DFT results

- Hf2MnRh [P4/mmm]: r²SCAN+rVV10 (remark: doubtful: it includes the strain energy of another functional's geometry) E_f -0.6 eV/atom
- CaGa4O7 [C2/c]: r²SCAN E_f -2.3 eV/atom
- AlGaZn₂La [Imm2]: DFT-LDA E_f -0.5 eV/atom
- TaTi2Ru3 [P4/mmm]: RPA@r²SCAN E_f -0.6 eV/atom
- AlGa₂BSb₄ [P4̄2m]: r²SCAN E_f 0.0 eV/atom
- Cs2CaCd2Se4 [C2/m]: PET-MAD-S 1.6 (machine-learned potential) E_f -1.4 eV/atom
- Ga₂CuTa [P4/mmm]: r²SCAN-L E_f -0.2 eV/atom
- Mg₂C [Fm3̄m]: RPA@r²SCAN E_f 0.1 eV/atom
- GaPtMo₆ [Pm3̄]: DFT-LDA E_f -0.2 eV/atom
- Zn₂RhBa [R3m]: GGA-PBEsol E_f -0.3 eV/atom
- CoPS4 [C2/m]: rVV10 E_f -0.4 eV/atom
- CuBO₂ [I4̄2d]: r²SCAN (remark: doubtful: it includes the strain energy of another functional's geometry) E_f -1.6 eV/atom
- Hg₆Se₄TeS [Cm]: vdW-DF-C09 E_f -0.2 eV/atom
- Mg2IrCu3 [R-3m]: r²SCAN E_f -0.2 eV/atom
- Ag2ZnGeSe4 [I-42m]: rev-vdW-DF2 E_f -0.3 eV/atom
- ordered Sn₀.₃Si₀.₇ [R3m]: HSE E_f 0.1 eV/atom
- Mg₄GeS₂O₃ [Cm]: r²SCAN E_f -1.9 eV/atom
- ordered Si₀.₅Ge₀.₅ [P4̄m2]: GGA-PBEsol E_f 0.0 eV/atom
- Pt₄CdSc [F4̄3m]: MACE-MPA-0 (machine-learned potential) E_f -0.6 eV/atom
- inverse Heusler GaNiMn₂ [F4̄3m]: r²SCAN-L E_f -0.1 eV/atom
- AlBNAs [Pmm2]: GGA-PBEsol E_f -0.3 eV/atom
- InFeB2O6 [R-3]: HSE (remark: not the ground state) E_f -2.1 eV/atom
- NiCuMo₂Ti₈ [I4/mmm]: DFT-LDA (remark: doubtful: it includes the strain energy of another functional's geometry) E_f -0.1 eV/atom
- Zn₂Ag₂Sr [I4/mmm]: r²SCAN E_f -0.2 eV/atom
- ordered Ga₀.₂₅Al₀.₂₅In₀.₅As [P2/m]: r²SCAN E_f -0.1 eV/atom
- BaOCl [C2/m]: PBEsol+D3 E_f -2.5 eV/atom
- hexagonal Pd₂Ge: optB88-vdW (remark: doubtful: it includes the strain energy of another functional's geometry) E_f -0.5 eV/atom
- LaLiNBr [R3m]: HSE (remark: doubtful: it includes the strain energy of another functional's geometry) E_f -1.5 eV/atom
- Al₆RuIrTi [P4mm]: PET-OMat-S (machine-learned potential) E_f -0.4 eV/atom
- Nb₂MoCN₂ [I4/mmm]: HSE (remark: doubtful: it includes the strain energy of another functional's geometry) E_f -0.7 eV/atom
- CuPt₂Ag [Pmmm]: HSE E_f 0.0 eV/atom
- MgTiPd2 [Fm-3m]: rVV10 E_f -0.6 eV/atom